DFT results

1. magnesia, Ga incorporated on the Mg sublattice (Ga$_\text{Mg}$), defect charge of +1: r2SCAN meta-GGA Ga–O distance to the 6 nearest O neighbors 2.03 Å, radial force constant k$_r$ between Ga and each of its 6 nearest O neighbours 2.5 eV/Å²